## tetragonal IrPt(0 0 1) (No. 141), d_slab = 11.6 Å
HSE06 results
work function Φ: 5.78 eV